Calculated properties

## AsLaO3 (R3m, no. 160)
HSE06+BSE results
remark: doubtful
binding energy E_bind of the lowest momentum-direct exciton: 1.086 eV
spectral position of the lowest-energy bright exciton: 4.422 eV
BSE refractive index at 589 nm: 2.020

## Ar (Pm-3n), at 3 GPa
HSE06+BSE results
binding energy E_bind of the lowest momentum-direct exciton: 1.713 eV
spectral position of the lowest-energy bright exciton: 8.582 eV
BSE refractive index at 589 nm: 1.518
measured: Ar (fcc, Fm-3m) at ambient pressure: exciton binding energy = 2.36 eV (Wannier series Rydberg, fitted for n >= 2); Ar (solid, Fm-3m) at ambient pressure: refractive index = 1.29 (20 K)

## F6KOs (R-3, no. 148)
G0W0+BSE results
binding energy E_bind of the lowest momentum-direct exciton: 4.855 eV
spectral position of the lowest-energy bright exciton: 5.768 eV
BSE refractive index at 589 nm: 1.470

## F6RbTa (Fm-3m, no. 225), +3% uniaxial strain along [111], other dimensions held
G0W0+BSE results
binding energy E_bind of the lowest momentum-direct exciton: 4.972 eV
spectral position of the lowest-energy bright exciton: 7.108 eV
BSE refractive index at 589 nm: 1.317

## CuLi5O4 (C2/m, no. 12), -1.5% biaxial strain in the (100) plane
HSE06+BSE results
binding energy E_bind of the lowest momentum-direct exciton: 2.185 eV

## HfMgO3 (R-3, no. 148)
HSE06+BSE results
binding energy E_bind of the lowest momentum-direct exciton: 0.995 eV
spectral position of the lowest-energy bright exciton: 5.380 eV
BSE refractive index at 589 nm: 2.077

## CClLaN2 (P2_1/m, no. 11)
HSE06+BSE results
remark: doubtful
binding energy E_bind of the lowest momentum-direct exciton: 0.808 eV
spectral position of the lowest-energy bright exciton: 4.157 eV
BSE refractive index at 589 nm: 2.237

## SrMgZn2F8 (Cmmm), +2.4% biaxial strain in the (001) plane
HSE06+BSE results
binding energy E_bind of the lowest momentum-direct exciton: 2.012 eV
BSE refractive index at 589 nm: 1.532